Formula & System & Functional & Remark & log10 k$_{fwd}$ (k$_{fwd}$ in s⁻¹, adsorbed reactant) at 400 °C \\
\hline
amorphous SiO2 with 4.1 OH per nm² & reaction O-[C5H15N2Si]* + MoO2Cl2 → O-MoOCl2(O[C5H15N2Si])* at a full inhibitor layer of tris(dimethylamino)(methyl)silane (bound by SiMe(NMe2)3 + H* → SiC5H15N2* + C2H7N; 1.4 per nm²), 1.45 nm² cell, gas at 10 Pa & transition-state theory on rev-vdW-DF2//r²SCAN+rVV10 & not checked against measurements; a higher saddle may lie on the way; an unconfirmed saddle; one patch of a glass that a learned potential made; other bonds change too; the slab has a lower form; with estimated vibrations & 8.3 \\